According to r2SCAN with spin–orbit coupling, holes in BiLa<sub>3</sub>O<sub>3</sub> (#12) (remark: The undoped crystal's own electrons and holes change the coefficient by 10 μV/K or more up to 10¹⁸ per cm³ at 600 K and up to 10¹⁹ at 900 K, and the second set's often at heavier doping and lower temperature too. Those values hang on the gap, and on giving electrons and holes the same relaxation time. r2SCAN usually makes a gap too narrow. HSE06 gives these bands a gap of 0.89 eV) has a thermoelectric power at 300 K and a carrier density of 1e+18 cm⁻³ of 499 μV/K, a thermoelectric power at 300 K and a carrier density of 1e+19 cm⁻³ of 306 μV/K, a thermoelectric power at 300 K and a carrier density of 1e+20 cm⁻³ of 143 μV/K and a thermoelectric power at 300 K and a carrier density of 1e+21 cm⁻³ of 39 μV/K.
According to HSE06 with spin–orbit coupling, electrons in AlZn<sub>2</sub>AgTe<sub>4</sub> (#121) has a thermoelectric power at 300 K and a carrier density of 1e+18 cm⁻³ of -239 μV/K, a thermoelectric power at 300 K and a carrier density of 1e+19 cm⁻³ of -86 μV/K and a thermoelectric power at 300 K and a carrier density of 1e+20 cm⁻³ of -50 μV/K.
At the r2SCAN+U and HSE06 level, NbCrSr<sub>2</sub>O<sub>6</sub> (#12) shows a band center of the strongest IR absorption of 322 cm^-1, an intensity of the strongest IR band of 2060 km/mol, a ΣI_IR of 13526 km/mol and a highest polar LO phonon frequency of 788 cm^-1.
At the r²SCAN level, monoclinic CdSO4·H2O (P21/c, monoclinic) shows a theoretical energy band gap of 4.39 eV.
According to r2SCAN+rVV10, As<sub>2</sub>Te<sub>2</sub>Se (#166) has a slope of ω(P) for the highest-energy phonon of 2.1 cm-1/GPa, a mode gamma of the highest-energy phonon of 0.30, a minimum mode Grüneisen parameter for frequencies at or above 50 cm-1 of 0.01 and an incompressibility of 31 GPa.
According to r2SCAN+rVV10, Hg<sub>2</sub>MgS<sub>3</sub> (#36) has a constant-volume specific heat capacity at 298 K of 0.263 J/(g K).
At the r²SCAN level, Ag<sub>3</sub>NSeO<sub>3</sub> (#161) shows an energy above the hull (EAH) of 327 meV per atom, a cohesive energy per atom of 3.15 eV per atom and a ρ of 6.46 g/cc.
According to r2SCAN+U, MoHfBa<sub>2</sub>O<sub>6</sub> (#139) has a maximum phonon frequency of 805 cm^-1, a mean phonon frequency of 294 cm^-1, a Debye temperature θ<sub>D</sub> from the average phonon frequency of 564 K, a largest phonon band gap of 51 cm^-1, a zero-point vibrational energy (ZPVE) of 54.7 meV per atom and a constant-volume specific heat capacity at 298 K of 0.318 J/(g K).
According to r²SCAN, CrB-type PtHf has a resistivity at 300 K with current parallel to a of 13 micro-ohm cm, a ρ<sub>b</sub>(300 K) of 27 micro-ohm cm and a ρ<sub>c</sub>(300 K) of 22 micro-ohm cm.
At the r²SCAN level, BiCaO<sub>3</sub> (#146) shows a mean atomic volume of 14.9 A^3/atom.
According to r2SCAN+U, spinel In<sub>2</sub>MnO<sub>4</sub> (at 300 K) has a frequency ω at which the normalized cumulative κ<sub>L</sub> reaches 50% of 50 cm^-1 and a frequency ω at which the normalized cumulative κ<sub>L</sub> reaches 90% of 122 cm^-1.
At the r2SCAN with spin–orbit coupling level, holes in InAsTe3 (P21/m) (remark: The undoped crystal's own electrons and holes change the coefficient by 10 μV/K or more up to 10²⁰ per cm³ at 300 K, up to 10²¹ at 600 K and up to 10²¹ at 900 K, and the second set's often at heavier doping and lower temperature too. Those values, of which some even have their sign reversed, hang on the overlap, and on giving electrons and holes the same relaxation time. r2SCAN can close a real gap. HSE06 gives these bands a gap of 0.09 eV) shows a max. power factor/τ (T = 300 K) of 18 ×10¹⁰ W/(m K² s), a max. power factor/τ (T = 600 K) of 31 ×10¹⁰ W/(m K² s) and a max. power factor/τ (T = 900 K) of 33 ×10¹⁰ W/(m K² s).
According to HSE06 with spin–orbit coupling, electrons in MgCa<sub>3</sub>O<sub>4</sub> (#47) has a thermoelectric power at 900 K and a carrier density of 1e+18 cm⁻³ of -658 μV/K, a thermoelectric power at 900 K and a carrier density of 1e+19 cm⁻³ of -461 μV/K, a thermoelectric power at 900 K and a carrier density of 1e+20 cm⁻³ of -272 μV/K and a thermoelectric power at 900 K and a carrier density of 1e+21 cm⁻³ of -121 μV/K.
According to HSE06 with spin–orbit coupling, electrons in olivine-type calcium thiosilicate has a thermoelectric power at 600 K and a carrier density of 1e+18 cm⁻³ of -639 μV/K, a thermoelectric power at 600 K and a carrier density of 1e+19 cm⁻³ of -440 μV/K, a thermoelectric power at 600 K and a carrier density of 1e+20 cm⁻³ of -244 μV/K and a thermoelectric power at 600 K and a carrier density of 1e+21 cm⁻³ of -74 μV/K.
At the r²SCAN level, Lu<sub>2</sub>CaO<sub>4</sub> (#62) shows a percent a-axis strain at 1% volumetric strain of 0.52, a relative change in lattice constant b (%) for a volume expansion of 1% of 0.18 and a percentage change in lattice constant c for a volume change of 1% of 0.31.
According to r2SCAN+U, VMg<sub>3</sub>O<sub>4</sub> (#65) has a percent a-axis strain at 1% volumetric strain of 0.31, a relative change in lattice constant b (%) for a volume expansion of 1% of 0.34 and a percentage change in lattice constant c for a volume change of 1% of 0.35.
At the r²SCAN level, calcium zinc phosphate (CaZn<sub>2</sub>(PO<sub>4</sub>)<sub>2</sub>) (#2) (at 300 K) shows a frequency ω at which the normalized cumulative κ<sub>L</sub> reaches 50% of 45 cm^-1 and a frequency ω at which the normalized cumulative κ<sub>L</sub> reaches 90% of 122 cm^-1.
At the PBEsol+U level, CrCu<sub>2</sub>Ba<sub>2</sub>F<sub>12</sub> (#2) shows a static relative permittivity of 11.8.
At the HSE06 with spin–orbit coupling level, holes in Be<sub>4</sub>TeO<sub>7</sub> (#216) shows a thermoelectric power at 300 K and a carrier density of 1e+18 cm⁻³ of 731 μV/K, a thermoelectric power at 300 K and a carrier density of 1e+19 cm⁻³ of 533 μV/K, a thermoelectric power at 300 K and a carrier density of 1e+20 cm⁻³ of 338 μV/K and a thermoelectric power at 300 K and a carrier density of 1e+21 cm⁻³ of 159 μV/K.
According to r²SCAN, CsSbClF<sub>3</sub> (#121) has a static relative permittivity of 13.4.
According to HSE06, Rb2LiGaF6 (R-3m) has a high-frequency dielectric constant ε<sub>∞</sub> of 2.10, a refraction index of 1.45, a Δn of 0.001, an optical reflectivity at photon energies below E<sub>g</sub> of 0.034 and an optical polarizability of 8.96 Å³ per formula unit.
At the r2SCAN with spin–orbit coupling level, holes in Ga<sub>4</sub>GeSb<sub>2</sub>Te (#121) (remark: The undoped crystal's own electrons and holes change the coefficient by 10 μV/K or more up to 10¹⁸ per cm³ at 600 K and up to 10¹⁹ at 900 K, and the second set's often at heavier doping and lower temperature too. Those values, of which some even have their sign reversed, hang on the gap, and on giving electrons and holes the same relaxation time. r2SCAN usually makes a gap too narrow. HSE06 gives these bands a gap of 0.74 eV) shows a thermoelectric power at 300 K and a carrier density of 1e+18 cm⁻³ of 372 μV/K, a thermoelectric power at 300 K and a carrier density of 1e+19 cm⁻³ of 202 μV/K and a thermoelectric power at 300 K and a carrier density of 1e+20 cm⁻³ of 75 μV/K.
According to r²SCAN, zircon-type dysprosium vanadate (at 600 K) has a lattice thermal conductivity along the a axis within a single 100 nm grain of 3.1 W/m·K, an intragranular κ<sub>lat</sub> along the b axis (grain size 100 nm) of 3.1 W/m·K and a c-axis lattice thermal conductivity of a single 100 nm grain of 4.0 W/m·K.
According to r²SCAN, Cu3PS4 (I-42m) (at 300 K) has a frequency ω at which the normalized cumulative κ<sub>L</sub> reaches 50% of 41 cm^-1 and a frequency ω at which the normalized cumulative κ<sub>L</sub> reaches 90% of 69 cm^-1.
According to r²SCAN, Bi<sub>2</sub>PtRuZr<sub>2</sub> (#122) has a static relative permittivity of 27.1.
According to r²SCAN, ScPtBiO<sub>6</sub> (#102) (at 300 K) has a lattice thermal conductivity along the a axis within a single 100 nm grain of 7.4 W/m·K, an intragranular κ<sub>lat</sub> along the b axis (grain size 100 nm) of 7.4 W/m·K and a c-axis lattice thermal conductivity of a single 100 nm grain of 6.6 W/m·K.
According to r2SCAN with spin–orbit coupling, holes in Cs2S3 (Cmc21) (remark: The undoped crystal's own electrons and holes change the coefficient by 10 μV/K or more up to 10¹⁸ per cm³ at 900 K, and the second set's often at heavier doping and lower temperature too. Those values hang on the gap, and on giving electrons and holes the same relaxation time. r2SCAN usually makes a gap too narrow. HSE06 gives these bands a gap of 2.41 eV; The holes are so heavy that they may hop rather than move in bands, which the calculation assumes) has a thermoelectric power at 900 K and a carrier density of 1e+18 cm⁻³ of 776 μV/K, a thermoelectric power at 900 K and a carrier density of 1e+19 cm⁻³ of 588 μV/K, a thermoelectric power at 900 K and a carrier density of 1e+20 cm⁻³ of 389 μV/K and a thermoelectric power at 900 K and a carrier density of 1e+21 cm⁻³ of 186 μV/K.
According to r²SCAN, α-lithium iodate has an elastic modulus c<sub>11</sub> of 89.7 GPa, an elastic modulus c<sub>12</sub> of 34.2 GPa, an elastic modulus c<sub>13</sub> of 8.7 GPa, an elastic modulus c<sub>33</sub> of 56.4 GPa and an elastic modulus c<sub>44</sub> of 17.7 GPa. Experiment gives it a C11 of 83 GPa (α, hexagonal, single crystal, 293 K, ultrasonic), a C12 of 31.9 GPa (α, single crystal, constant electric field), a C13 of 9.25 GPa (hexagonal, single crystal, 298 K, constant electric field), a C33 of 57 GPa (α, hexagonal, single crystal, 293 K, ultrasonic) and a C44 of 18 GPa (α, single crystal, constant electric field).
At the r²SCAN level, NiPd2Te2 (Ibam) shows an average self-force constant of Ni of 116 N/m, an average self-force constant of Pd of 68 N/m and an average self-force constant of Te of 131 N/m.
At the r²SCAN level, AlBiS<sub>2</sub> (#15) shows a maximum phonon frequency of 449 cm^-1, a mean phonon frequency of 213 cm^-1, a Debye temperature θ<sub>D</sub> from the average phonon frequency of 409 K, a largest phonon band gap of 0 cm^-1, a zero-point vibrational energy (ZPVE) of 39.6 meV per atom and a constant-volume specific heat capacity at 298 K of 0.298 J/(g K).
At the r2SCAN and r2SCAN+rVV10 level, Cu2WSe4 (P-42m) shows a refractive index for light polarized perpendicular to the c axis of 2.706 and a refractive index for polarisation parallel to the c-axis of 2.295.
According to r²SCAN, liberite (lithium beryllium silicate) has a NLO coefficient d<sub>powder</sub> of 0.23 pm/V, a maximum SHG coefficient d for parallel pump and harmonic polarizations of 0.54 pm/V and a nonlinear optical Miller delta δ<sub>M</sub> of 0.050 pm/V.